Calculated properties

vdW-DF-C09 predicts that ZnCd3Ge4N8 (space group P1) has an electron band mass of 0.14 m_e.
MS0 gives Sc$_2$GaIn$_3$P$_6$ (space group C222) an electron band mass of 0.42 m_e.
rVV10 gives a 2D slab of In$_2$SiS$_3$ (space group P-1) (1 layer) an electron band mass of 0.76 m_e.
DFT (PBEsol) predicts that SnAg$_2$BaTe$_2$SSe (space group P1) has an electron band mass of 0.42 m_e.
r²SCAN+D3(BJ) gives Al$_4$InP$_2$As$_3$ (space group Cm) (remark: doubtful) an electron band mass of 0.33 m_e.
r²SCAN+SOC gives Ga$_2$Sc$_5$N$_7$ (space group C2/m) an electron band mass of 0.41 m_e.
r2SCAN meta-GGA gives Mg$_2$BaPNO$_8$ (space group P3) an electron band mass of 0.53 m_e.
r2SCAN meta-GGA gives AuCuBaP$_4$ (space group Fdd2) (remark: doubtful) an electron band mass of 0.31 m_e.
r²SCAN+rVV10 predicts that ordered SnS$_{1.5}$Se$_{0.5}$ (space group P-1) (remark: doubtful: differences from other cells or methods may come from unequal k-meshes, smearings or other settings) has an electron band mass of 0.39 m_e.
r²SCAN+D3(BJ) predicts that Bi2Sb2S3Te3 (space group Pm) has an electron band mass of 0.19 m_e.
r²SCAN+D3(BJ) gives rock-salt BaO an electron band mass of 0.50 m_e. In experiments on BaO (phase not stated), the electron mass is 0.59 m_e (600 K, Hall mobility).
r2SCAN meta-GGA predicts that LaCsTeS (space group P1) (remark: doubtful) has an electron band mass of 0.61 m_e.
DFT (PBEsol) predicts that RbSrCl2Br (space group P4/mbm) has an electron band mass of 0.39 m_e.
GLLB-SC gives a sheet of ZrSHCl (space group R3m) (2 layers) an electron band mass of 3.79 m_e.
r2SCAN meta-GGA predicts that Pb$_3$CaO$_2$Po$_2$ (space group Imma) has an electron band mass of 0.28 m_e.
r²SCAN+D3(BJ) gives AlInS$_2$Se (space group Cmc2$_1$) an electron band mass of 0.30 m_e.